Calculated properties

Compound & Symmetry & System & measured & Theory & Remark & Result \\
\hline
In & Im-3m & (110) surface, 16.2 Å film & In (phase not stated): mean surface energy 0.674 J/m² (high temperature, printed temperature unit doubtful) & DFT (PBEsol) & doubtful: it includes the strain energy of another functional's geometry & surface energy per unit area 0.46 J m-2 \\
(0001)-oriented hexagonal close-packed titanium surface & - & 7.0 Å slab & Ti (P63/mmc): mean surface energy 1.7 J/m² & LDA (VWN) & doubtful: it includes the strain energy of another functional's geometry & surface energy per unit area 2.21 J m-2 \\
WRuO4 & - & thin (100)-oriented layer, ~10 Å thick ({110} of the parent tetragonal lattice), outermost O replaced by S & - & r2SCAN+rVV10 & - & E_vac − EF 4.97 eV \\
WMoTe4 & Pmma, #51 & 2D sheet, 3-layer & - & HSE06@PBE & - & calculated min. direct gap 1.405 eV \\
YScIn2N4 & R-3m, #166 & - & - & MACE-MPA-0 (machine-learned potential) & - & elastic stiffness constant C44 64.97 GPa; Poisson's ratio (Voigt–Reuss–Hill average) 0.265; longitudinal wave speed cL in a polycrystal 5.953 km s⁻¹; polycrystalline shear wave velocity 3.366 km s⁻¹; Debye temperature from elastic constants 473.3 K \\
HfZrSe4 & P-3m1 & P substituting for Se (site 4 of 4), 1 in 24 & - & PET-OMat-S+D3(BJ) (machine-learned potential) & - & energy of substitution 1.89 eV \\
WTiMoS6 & P3m1, #156 & - & - & r2SCAN+D3(BJ) & - & unit-cell parameter a 3.218 angstrom; c-axis length 18.21 angstrom \\
(001)-oriented magnesium acetylide surface & I4/mmm, #139 & 8.4 Å slab & - & DFT (PBEsol) & - & calculated min. direct gap 2.510 eV \\